compound & space group & system & method & remark & result & experiment \\
\hline
Ta2LuYO8 & C2 & - & r2SCAN meta-GGA & - & lattice constant a 6.963 Å; lattice constant b 10.91 Å; lattice constant c 5.051 Å & - \\
Pt2CaO4 & P42/mmc & - & r2SCAN meta-GGA & - & density of states within about 0.4 eV of the Fermi level 0.604 states/eV per atom & - \\
AlGa5Sb6 & Pm & neutral aluminum interstitial, vs. pure elements, 24 atoms/cell & r2SCAN meta-GGA & doubtful & formation energy 2.0 eV & - \\
V2CS2 & R-3m & sulfur-site arsenic, substituted fraction x = 1/14 & HSE06+D3(BJ) & - & density of states within about 0.4 eV of the Fermi level 0.245 states/eV per atom & - \\
ZrHf4C4 & I4/m & carbon-site phosphorus, substituted fraction x = 1/16 & r2SCAN meta-GGA & - & substitution energy 0.5 eV & - \\
Mg4Pt2Ag & R-3m & Cd substituting for Ag, 1 in 4 & TM & - & density of states within about 0.4 eV of the Fermi level 0.350 states/eV per atom & - \\
Pt2TiZrSi2 & R3m & - & PET-MAD-S 1.6 (machine-learned potential) & without LO-TO splitting & highest zone-center phonon 339 cm-1 & - \\
Bi3SbSe3 & P21/m & bismuth-site magnesium (next to 1 Sb and 5 Se), substituted fraction x = 1/12 & DFT-LDA & doubtful: it includes the strain energy of another functional's geometry & substitution energy -0.8 eV & - \\
CuPN2 & I-42d & phosphorus-site molybdenum, dopant: Mo, 6.25% & GGA-PBEsol & - & calculated gap between filled and empty levels 0.531 eV & - \\
LaMg4Ba3 & P4/mmm & - & r2SCAN+D3(BJ)-ATM & doubtful: it includes the strain energy of another functional's geometry & formation energy -0.1 eV/atom & - \\
Pd5LaCaAs2 & P4/mmm & neutral arsenic-on-palladium antisite (12-fold site), periodic cell with 36 atoms & MGGAC & - & density of states within about 0.4 eV of the Fermi level 0.358 states/eV per atom & - \\
In4TlI5 & Immm & neutral copper in an interstitial position, vs. pure elements, 30 atoms/cell & vdW-DF-C09 & doubtful: it includes the strain energy of another functional's geometry & formation energy 2.2 eV & - \\
Rb & I4/mmm & (001) surface, 5.3 Å film & MS1 & - & work function 1.9 eV & Rb (Im-3m): work function = 2.13 eV (approximate, photoelectric threshold) \\
AlGa3P3Sb (11-20) surface & R3m & film thickness 7.9 Å & r2SCAN meta-GGA & - & ionization potential 5.3 eV & - \\
AlHf3N2 & P63/mmc & neutral hafnium-on-aluminum antisite, periodic cell with 48 atoms & HSE06 hybrid DFT & - & density of states within about 0.4 eV of the Fermi level 0.226 states/eV per atom & - \\
LaIr2GeP & P4/nmm & (100) surface, 4.1 Å film & MS0 & - & calculated band gap 0.0 eV & - \\
4H-ZnS & - & zinc-site calcium (site 2 of 2), substituted fraction x = 1/16 & HSE06 hybrid DFT & - & calculated widest gap near the Fermi level 3.327 eV; calculated gap between filled and empty levels 3.327 eV & undoped ZnS (4H, P63mc): band gap = 3.85 eV \\
Al4Ni2PtCo & P4mm & cobalt-site manganese, substituted fraction x = 1/4 & MS-B86bl & doubtful: it includes the strain energy of another functional's geometry & substitution energy 0.8 eV & - \\
MoTaS4 & P-6m2 & sulfur-site arsenic (next to 3 Mo), substituted fraction x = 1/16 & r2SCAN+D3(BJ) & - & density of states within about 0.4 eV of the Fermi level 0.482 states/eV per atom & - \\
B2 NiMn & Pm-3m & - & PBEsol+DMFT & - & largest lasting moment of a d shell in the paramagnet 3.536 μB; largest instantaneous moment of a d shell 3.687 μB & - \\
VAgF6 (100) surface & C2/m & film thickness 3.9 Å & GGA-PBEsol & - & ionization potential 7.4 eV & - \\
ZnCdMg2S4 & I-42m & cadmium-site bismuth, substituted fraction x = 1/4 & N12 & doubtful & calculated widest gap near the Fermi level 1.507 eV & - \\
Ti5FeN6 & C2/m & (010) surface, 8.9 Å film & r2SCAN meta-GGA & not the ground state & mean distance to the nearest neighbour 2.031 Å; distance between the film's outermost nuclei 7.508 Å; shortest distance between two atoms 1.987 Å & - \\
NiCu2Al & I4/mmm & (100) surface, 3.5 Å film & vdW-DF2 & doubtful: it includes the strain energy of another functional's geometry & surface energy 1.2 J/m2 & - \\